Simulation summary

conversion of NH3 and SiH(SiH3)3 to SiH(NH2)(SiH3)2 and SiH4 in an aqueous medium, undissociated species, c = 1 mol/L, pure H2O as implicit solvent only by LC-ωPBE-D3(BJ)/SMD//B3LYP-D4 (remark: checked against only a few measurements) -> G(products) − G(reactants) at 25 °C -13.6 kJ mol⁻¹
the aqueous reaction HF + [Si(OH)3(OAl(OH)3)]⁻ → Si(OH)4 + [AlF(OH)3]⁻, undissociated molecules at 1 mol/L in pure water, no explicit solvent by DLPNO-CCSD(T)/CBS//B3LYP-D4 plus ωB97M-V/SMD solvation (remark: checked against only a few measurements; the continuum hydrates HF too weakly; continuum solvation is poor at so high a charge) -> G(products) − G(reactants) at 25 °C -41.3 kJ mol⁻¹
aq. reaction forming Ge(OH)3(OOH) plus Si(OH)4 from H2O2 plus Si(OH)3(OGe(OH)3), undissociated species, c = 1 mol/L, pure H2O as implicit solvent only by LC-ωPBE-D3(BJ)/SMD//B3LYP-D4 (remark: checked against only a few measurements) -> G(products) − G(reactants) at 25 °C 20.2 kJ mol⁻¹
conversion of CH3C(O)OOH and SiH(OH)(GeH3)2 to CH3COOH and SiH(OH)(GeH3)(OGeH3) in an aqueous medium, undissociated species, c = 1 mol/L, pure H2O as implicit solvent only by PBE0-D3(BJ)/SMD//B3LYP-D4 (remark: checked against only a few measurements) -> G(products) − G(reactants) at 25 °C -434.3 kJ mol⁻¹
conversion of H2O and Si(GeH3)2(OSiH3)2 to Si(OH)(GeH3)(OSiH3)2 and GeH4 in an aqueous medium, undissociated species, c = 1 mol/L, pure H2O as implicit solvent only by r²SCAN-D4/SMD//B3LYP-D4 (remark: checked against only a few measurements) -> G(products) − G(reactants) at 25 °C -108.9 kJ mol⁻¹
conversion of HCl and SiH2(SiH3)2 to SiH2Cl(SiH3) and SiH4 in an aqueous medium, undissociated species, c = 1 mol/L, pure H2O as implicit solvent only by PBE0-D3(BJ)/SMD//B3LYP-D4 (remark: checked against only a few measurements) -> G(products) − G(reactants) at 25 °C -67.8 kJ mol⁻¹
conversion of H2O and SiH(OH)(GeH3)2 to Si(OH)2(GeH3)2 and H2 in an aqueous medium, undissociated species, c = 1 mol/L, pure H2O as implicit solvent only by ωB97M-V/SMD//B3LYP-D4 (remark: checked against only a few measurements) -> G(products) − G(reactants) at 25 °C -76.1 kJ mol⁻¹, reaction energy (electronic, no ZPE or thermal corrections) -62.7 kJ mol⁻¹
aqueous-phase reaction of Zn(OH)(OGa(OH)2(H2O))(H2O)2 with HF to give Ga(OH)3(H2O) and ZnF(OH)(H2O)2, undissociated species, c = 1 mol/L, pure H2O as implicit solvent only by DLPNO-CCSD(T)/CBS//B3LYP-D4 plus ωB97M-V/SMD solvation (remark: checked against only a few measurements; the continuum hydrates HF too weakly) -> G(products) − G(reactants) at 25 °C 10.0 kJ mol⁻¹